Simulation summary

Ba2FeTaO6 (P4/mmm), on the lattice of Sr2FeTaO6 by DFT (r2SCAN) => mean density of states in a window of roughly ±0.2 eV centred on E$_F$ 0.153 states/eV per atom, degree of spin polarisation around E$_F$ -64.21 %
Br6 Cr1 Cs2 (Fm$\bar{3}$m), uniaxially strained by +3% along [110], zero transverse strain by optB88-vdW => mean density of states in a window of roughly ±0.2 eV centred on E$_F$ 1.278 states/eV per atom, degree of spin polarisation around E$_F$ 59.40 %, largest single-site spin moment (m$_{max}$) 2.517 μB, strain energy E$_s$ 3.197 meV atom⁻¹, applied uniaxial stress (σ > 0 for tension) 0.918 GPa
TaMnAl2 (P4/mmm) by DFT (r2SCAN) (remark: doubtful: it relaxed to a cell whose proportions differ from the given one's by over 8%) => mean density of states in a window of roughly ±0.2 eV centred on E$_F$ 0.465 states/eV per atom, average Fermi velocity 4.551 10⁵ m/s, degree of spin polarisation around E$_F$ -29.04 %, Voigt–Reuss–Hill shear modulus 79.45 GPa, aggregate Young's modulus Y (VRH) 197.7 GPa, elastic stiffness constant C$_{11}$ 307.4 GPa
Al4 Ir1 Ni2 Pt1 (I4mm) by r2SCAN-L => mean density of states in a window of roughly ±0.2 eV centred on E$_F$ 0.455 states/eV per atom
WZrS4 (Cmm2) by DFT-LDA => mean density of states in a window of roughly ±0.2 eV centred on E$_F$ 0.587 states/eV per atom
Ga1 Mn1 Pd2 (Fm$\bar{3}$m), at 20 gigapascals by WC (remark: doubtful: the average over energy may be far from the value at the Fermi level itself, and can even change the other way) => mean density of states in a window of roughly ±0.2 eV centred on E$_F$ 0.443 states/eV per atom, degree of spin polarisation around E$_F$ -19.99 %
ordered In$_{0.6}$Al$_{0.4}$P (R$\bar{3}$m) by MS1 => mean density of states in a window of roughly ±0.2 eV centred on E$_F$ 0.433 states/eV per atom
Mo2 Si2 V1 (P4/mbm), biaxially strained by +2.4% in the (001) plane, cell otherwise fixed by DFT (PBEsol) => mean density of states in a window of roughly ±0.2 eV centred on E$_F$ 0.891 states/eV per atom, strain energy E$_s$ 22.73 meV atom⁻¹, avg. in-plane stress (+ = tension) 10.58 GPa
Al2 Au2 Li2 Sr1 (R$\bar{3}$m) by WC => mean density of states in a window of roughly ±0.2 eV centred on E$_F$ 0.464 states/eV per atom
RhGa2Al6 (P-62m) by DFT-LDA => mean density of states in a window of roughly ±0.2 eV centred on E$_F$ 0.271 states/eV per atom
In2Ga2N3As (R3m) by MS0 => mean density of states in a window of roughly ±0.2 eV centred on E$_F$ 0.069 states/eV per atom
beta-MoB (Cmcm), +1% biaxial strain in the (100) plane, other dimensions held by TASK => mean density of states in a window of roughly ±0.2 eV centred on E$_F$ 0.418 states/eV per atom, average Fermi velocity 6.116 10⁵ m/s